DFT results

Within PBE+D3(BJ), P substituting for Se (P_Se) in trigonal HfSe₂ in P-3m1 (25% P-doped, under -1% (0001) epitaxial strain) is found to have a lattice parameter a of 3.678 angstrom, a lattice parameter c of 5.847 angstrom, a doped-site bond distance d_avg, averaged over the 3 nearest neighbours of 2.580 angstrom and a change in average atomic volume of -3.970 %.